Computed values

| compound | space group | case | method | remark | density of states within about 0.2 eV of the Fermi energy [states/eV per atom] |
|---|---|---|---|---|---|
| Ag4Ga5Zn2 | C2/m | (001) surface, 12.6 Å film | r2SCAN | doubtful | 0.264 |